Crystal & Space group & Method & Remark & Highest optical phonon frequency at Γ [cm⁻¹] \\
\hline
IrPtSi2 & P4/mmm & GGA-PBEsol & without LO-TO splitting & 384 \\
Ba$_2$ZnN$_2$ & I4/mmm & GGA-PBEsol & without LO-TO splitting & 644 \\